Calculated properties

| Crystal | Space group | System | Method | Remark | Conduction-band effective mass [mₑ] | expt. |
|---|---|---|---|---|---|---|
| PbSc2Te4 | Pnma, orthorhombic | - | r2SCAN+rVV10, without spin-orbit coupling, over all directions | - | 0.64 | - |
| YRhO3 | Pnma, orthorhombic | - | r2SCAN, without spin-orbit coupling, over all directions | - | 2.90 | - |
| K2TiHF7 | P21/m, monoclinic | - | r2SCAN+U+rVV10, without spin-orbit coupling, over all directions | or more | 50.00 | - |
| Ba2OTe | P4/nmm, tetragonal | - | HSE06 with spin-orbit coupling where it matters, over all directions | - | 0.39 | - |
| K6Ti2O7 | P21/c | carriers: electrons | HSE06 with spin-orbit coupling where it matters, over all directions | - | 0.59 | - |
| TlSe-type thallium indium telluride | - | - | HSE06 with spin-orbit coupling where it matters, over all directions | - | 0.31 | - |
| V2MoO8 | Cmm2, orthorhombic | - | r2SCAN+rVV10, without spin-orbit coupling, over all directions | - | 1.26 | - |
| HgGa2Se3 | P21/m, monoclinic | - | HSE06 with spin-orbit coupling where it matters, over all directions | - | 0.40 | - |
| zinc blende ZnTe | - | - | r2SCAN, without spin-orbit coupling, over all directions | - | 0.12 | electron mass = 0.124 m_e |
| MgZrI6 | P-31c | - | r2SCAN+rVV10, without spin-orbit coupling, over all directions | - | 2.27 | - |
| CaTb2S4 | I-42d, tetragonal | - | r2SCAN, without spin-orbit coupling, over all directions | - | 0.65 | - |
| ordered AgIn0.5Ga0.5Se2 | I-4, tetragonal | - | HSE06 with spin-orbit coupling where it matters, over all directions | - | 0.12 | - |